{"compound": "strontium iridium tantalum oxide Sr2IrTaO6", "space_group": "C2/m, monoclinic", "system": "free holes", "method": "HSE06+SOC", "(S²σ/τ)_max at T = 300 K [×10¹⁰ W/(m K² s)]": 20, "(S²σ/τ)_max at T = 600 K [×10¹⁰ W/(m K² s)]": 33, "(S²σ/τ)_max at T = 900 K [×10¹⁰ W/(m K² s)]": 39}
{"compound": "KNaGeO3", "space_group": "Pna21", "system": "at 300 K", "method": "r²SCAN", "lattice thermal conductivity κL of an individual 100 nm crystallite along the a axis [W m-1 K-1]": 1.4, "single-grain lattice thermal conductivity κl (b axis, 100 nm grain) [W m-1 K-1]": 1.2, "c-axis κph within one 100 nm crystallite [W m-1 K-1]": 1.5}